DFT results

HfB2 (space group P-3m1), Al substituting for B, 1 in 36
functional: MN15-L
DOS within ~0.4 eV of E_F: 0.091 states/eV per atom

Mo₃Mg₂O₈ (space group P6₃mc)
functional: LDA
remark: doubtful: it includes the strain energy of another functional's geometry
formation enthalpy: -2.4 eV/atom

PdHf₂Ge₂ (space group P4/mbm), (100)-oriented surface, 6.5 Å thick film
functional: HSE12
remark: doubtful: it includes the strain energy of another functional's geometry
surface energy: 1.9 J m-2

AlZn₃Pd₄Sr₂ (space group P4̄m2), neutral Zn vacancy (V_Zn) (4-fold site), 30-atom cell, μ_i = μ_i(pure element)
functional: r2SCAN
E_f: 1.3 eV

Y4Ir7Ge6 (space group Im-3m), Sn substituting for Ge, 16.7% Sn
functional: r2SCAN
a-axis length: 8.424 Å
mean distance between the dopant and its 5 nearest neighbours: 2.722 Å
change in average atomic volume: 2.325 %

RhCdF₆ (space group R3̄), neutral O interstitial (Oᵢ), periodic cell with 32 atoms
functional: HSE06
remark: doubtful
calculated maximum bandgap in the neighbourhood of the Fermi energy: 2.204 eV

Cu2In2Sb (space group C2/m), (100) surface, 12.8 Å film
functional: HSE06
DOS within ~0.2 eV of E_F: 0.367 states/eV per atom

ordered In₀.₆Ga₀.₄N (space group I4̄m2), Al replacing Ga (Al_Ga), 1 in every 10 substituted
functional: r2SCAN
a-axis length: 3.375 Å
length of lattice vector c: 24.13 Å
mean distance between the dopant and its 4 nearest neighbours: 1.927 Å
change in average atomic volume: -0.344 %

Ga₂TiZr₅C₂ (space group Amm2)
functional: HSE06
formation enthalpy: -0.8 eV/atom

PtCoFe₂ (space group P6̄m2), Al replacing Pt (Al_Pt), x_Al = 25%
functional: WC
DOS within ~0.4 eV of E_F: 1.120 states/eV per atom
spin polarisation near the Fermi level: -45.22 %
total spin magnetic moment of the cell: 27.62 Bohr magnetons
maximum spin magnetic moment on a single atom: 2.599 Bohr magnetons

RhMnTiHf (space group P4mm), (110)-oriented surface, 4.4 Å thick film
functional: PBEsol
DOS within ~0.2 eV of E_F: 1.115 states/eV per atom
spin polarisation near the Fermi level: -31.11 %
maximum spin magnetic moment on a single atom: 1.788 Bohr magnetons

Cu₇Ni₃ (space group C2/m), (010)-oriented surface, 5.3 Å thick film
functional: HSE06
calculated energy band gap: 0.0 eV

A15 W, substitutional Lu (Lu_W) (12-fold site), 1 in every 32 substituted
functional: WC
DOS within ~0.4 eV of E_F: 0.543 states/eV per atom

Zn₆CuZr₂, film with its surfaces parallel to the (0001) planes, thickness t ≈ 11 Å (ordered-cell indices), Hg substitution at the outermost Zn sites
functional: HSE06
calculated energy band gap: 0.0 eV

Fe2CoPt3 (space group Cmmm), (010) surface, 11.4 Å film
functional: PBEsol
surface energy: 2.5 J m-2

CdCu₂GeSe₂Te₂ (space group Fmm2)
functional: HSE06
DOS within ~0.4 eV of E_F: 0.011 states/eV per atom